Simulation summary

| Crystal | Space group | System | Method | Result |
|---|---|---|---|---|
| luzonite (Cu₃AsS₄) | - | (1 0 2) surface plane | DFT-r2SCAN | E_vac − EF 5.5 eV |
| Al2Te2Se | Imm2 | - | DFT-r2SCAN | magnetization M 0.0 μB/atom |